DFT-HSE06 predicts that LaThVN4 (P21) has a calculated bandgap energy of 2.58 eV.
As measured, Mn3Si (Fm-3m) has a band gap of 0 eV (metallic, no gap). DFT-r2SCAN predicts that Mn3Si (P63/mmc, No. 194) has a calculated bandgap energy of 0.00 eV.
r2SCAN+U+rVV10 gives MnB2O4 (C2/c, No. 15) a calculated bandgap energy of 4.72 eV.
DFT-HSE06 predicts that CoMoO(PO4) (C2/c, No. 15) has a calculated bandgap energy of 2.05 eV.
DFT-HSE06 gives PbHg3Br5 (I4/mmm, No. 139) a calculated bandgap energy of 2.88 eV.
DFT-r2SCAN gives KCdCrO3 (P3m1) a calculated bandgap energy of 2.16 eV.
an optimally tuned hybrid with spin-orbit coupling gives Cs2Se2 (P-62m, No. 189) a calculated bandgap energy of 3.30 eV.
DFT-PBE predicts that LiNiRhF6 (P42nm, No. 102) has a calculated bandgap energy of 1.25 eV.
As measured, Li2SrSiS4 (I-42m) has a band gap of 3.94 eV (tetragonal). DFT-PBE predicts that Li2SrSiS4 (I-42m, No. 121) has a calculated bandgap energy of 2.74 eV.
HSEsol gives LiYSe2 (R-3m, No. 166) a calculated bandgap energy of 2.20 eV.
DFT-HSE06 gives L-SbOF (Pnma) a calculated bandgap energy of 4.21 eV.
HSE06 with spin-orbit coupling gives Lu2Cd3S6 (C2/m) a calculated bandgap energy of 3.17 eV.
HSEsol predicts that SbI3Cl6 (Pmmn, No. 59) has a calculated bandgap energy of 2.22 eV.
DFT-r2SCAN predicts that SrCo2C2 (I4/mmm, No. 139) has a calculated bandgap energy of 0.00 eV.
DFT-r2SCAN predicts that VMnB2 (Pmc21, No. 26) has a calculated bandgap energy of 0.00 eV.
DFT-HSE06 gives CoAuCl3 (R-3c, No. 167) a calculated bandgap energy of 3.09 eV.